Computed values

We ran GGA-PBEsol on Al3Co4Si [P4/mmm, no. 123] and found that its orbital moment m_orb of the most strongly magnetic element is 0.007 μB, its Poisson's ratio (Voigt–Reuss–Hill average) is 0.274, its polycrystalline P-wave velocity is 7.292 km/s, its S-wave velocity of the polycrystalline material is 4.072 km/s and its Debye temperature (elastic) is 606.1 K.
We ran rigid-ion Morse (force field) on LiNbO3-type zinc metastannate (ε_biax = +1.5% in the (11-20) plane) and found that its cell volume per atom is 11.2 Å³/atom.
When Sc6TeSe4 [C2/m] is calculated with BEEF-vdW, the computed bandgap energy is 0.00 eV.
We ran HISS on AlAg2Ca3 [P4/mmm, no. 123] and found that its DOS near EF (about ±0.2 eV) is 0.515 states/eV per atom.
When TlSiP [R3m, no. 160] is calculated with optB88-vdW, the lowest zone-center optical phonon frequency (negative if imaginary) is 28.14 cm⁻¹.
When Ag6CaGe2 [P4/mmm, no. 123] is calculated with HSEsol+SOC, the cell volume per atom is 18.6 Å³/atom.
When In3AgAu3Pd2 [P-62m, no. 189] (at a pressure of 10 GPa) is calculated with r2SCAN meta-GGA, the DOS near EF (about ±0.2 eV) is 0.278 states/eV per atom.
When SrReTeO6 [P312] is calculated with MS-PBEl, the net magnetization is 0.11 Bohr magnetons per atom.
When Ni2Mo3W3 [P4mm, no. 99] is calculated with MS0, the heat of formation is 0.17 eV atom⁻¹.
We ran GGA-PBEsol on TaMo2TiSi4 [Pmm2, no. 25] (ε_biax = +2.4% in the (100) plane) and found that its DOS near EF (about ±0.2 eV) is 0.494 states/eV per atom and its average of the two in-plane principal stresses (tension taken as positive) is 5.920 GPa.
We ran HSE06 hybrid DFT on In2B2PAs3 [Cm, no. 8] (ε_biax = -0.75% in the (010) plane) and found that its computed minimum direct band gap is 0.445 eV.
We ran DD-r²SCANH on CsB3S5 [P1, no. 1] (+1.5% uniaxial deformation along [100]) and found that its computed bandgap energy is 4.48 eV.
We ran PET-OMAD-S (machine-learned potential) on Sn3Ge3SeS3Te2 [P1, no. 1] (P1-ordered, unlike-pair fraction 50%) and found that its cell volume per atom is 24.6 Å³/atom.
We ran PET-OMAD-S (machine-learned potential) on NiAs-type palladium monotelluride and found that its heat of formation is -0.35 eV atom⁻¹. In the lab, it shows a formation enthalpy of -39 kJ/mol (298 K).
When cadmium metastannate [R3c, no. 161] (R3-ordered, unlike-pair fraction 100%) is calculated with r2SCAN meta-GGA, the cell volume per atom is 12.4 Å³/atom.
We ran r2SCAN meta-GGA on CuScTe2 [R-3m, no. 166] and found that its heat of formation is -0.76 eV atom⁻¹.
When IrY4Te3 [Cmmm, no. 65] (P2/m-ordered) is calculated with GGA-PBEsol, the cell volume per atom is 27.4 Å³/atom.
We ran SevenNet-l3i5 (machine-learned potential) on AlW4Ta5 [P4/mmm, no. 123] and found that its heat of formation is -0.18 eV atom⁻¹.
When Ag10AlCd [C2/m] (-2.25% biaxial strain in the (010) plane) is calculated with r2SCAN meta-GGA, the longest Cd–X distance (X = first-shell neighbor) is 3.042 Å and the ε⊥ (normal to the (010) plane) is 2.779 %.
When Pu5Si3 [I4/mcm, no. 140] is calculated with GGA-PBEsol, the bulk modulus is 69 GPa.
We ran HSE06 hybrid DFT on Cu2ZnGeS4 [Ama2] (-1.5% biaxial strain in the (100) plane) and found that its DOS near EF (about ±0.4 eV) is 0.188 states/eV per atom.
When niobium gallium carbide MAX phase [P6_3/mmc, no. 194] (+1% uniaxial deformation along [0001]) is calculated with r²SCAN+SOC, the cell volume per atom is 14.5 Å³/atom.
When Ca2LiGe3Al4 [P-4m2, no. 115] is calculated with HSE12s, the computed bandgap energy is 0.00 eV.
We ran HSE06 hybrid DFT on Hg2CdS2Se [Cmc2_1, no. 36] and found that its computed minimum direct band gap is 0.812 eV.
We ran HSE06 hybrid DFT on TiHf3O8 [P-4m2, no. 115] (constrained to the Hf3ZrO8 lattice) and found that its computed bandgap energy is 3.64 eV.
We ran SCAN on W2MoSe6 [P-6m2] (+1.5% biaxial strain in the (0001) plane, other dimensions held) and found that its computed bandgap energy is 1.04 eV.
We ran MACE-MPA-0+D3(BJ) (machine-learned potential) on PtPbO3 [Cmcm, no. 63] and found that its lowest zone-center optical phonon frequency (negative if imaginary) is 48.37 cm⁻¹.
When scandium oxyfluoride [R-3m, no. 166] is calculated with r2SCAN meta-GGA, the G_Hill is 69.26 GPa, the Young's modulus E in the Hill approximation is 182.4 GPa, the C11 is 275.5 GPa, the C12 is 118.1 GPa and the C13 is 131.2 GPa.
When cesium [Im-3m, no. 229] is calculated with DFT-LDA, the bulk modulus is 6 GPa. Measurements on Cs (Im-3m) find a bulk modulus of 2 GPa (300 K).
We ran r2SCAN meta-GGA on MnAu3 [I4/mmm] (remark: not the ground state) and found that its lowest zone-center optical phonon frequency (negative if imaginary) is 51.48 cm⁻¹.
When TiLi2Cl6 [P-31m, no. 162] is calculated with HSE06+BSE, the binding energy Eb of the lowest-energy direct exciton is 1.761 eV and the energy of the lowest optically active exciton is 2.094 eV.
We ran GW (G0W0@HSE06) on NbCuO3 [R-3, no. 148] and found that its energy at which optical absorption first reaches 10 per micrometre is 2.348 eV, its reflectance (589 nm) is 30.54 %, its optical constant n at 589 nm is 3.471, its extinction coefficient k at 589 nm is 0.009, its optical constant n at 193 nm is 2.793 and its extinction coefficient k at 193 nm is 1.057.